At the MPB, on r²SCAN with the gap of HSE06 level, NbTaMgBa$_{3}$O$_{9}$ (space group P3m1) shows a shortest wavelength at which a waveguide's dispersion is anomalous of 608 nm. At the MPB, on r²SCAN with the gap of HSE06 level, the potassium lead oxide K$_{6}$Pb$_{2}$O$_{5}$ (space group P$\bar{1}$) shows a shortest wavelength at which a waveguide's dispersion is anomalous of 1038 nm. According to MPB, on r²SCAN+rVV10 with the gap of HSE06, the strontium gallium arsenide Sr$_{3}$Ga$_{2}$As$_{4}$ (space group C2/c) (remark: the shortest wavelength that was tried) has a shortest wavelength at which a waveguide's dispersion is anomalous of 1022 nm. At the MPB, on r²SCAN with the gap of HSE06 level, the silver zinc gallium sulfide AgZn$_{3}$GaS$_{5}$ (space group C222$_{1}$) shows a shortest wavelength at which a waveguide's dispersion is anomalous of 731 nm.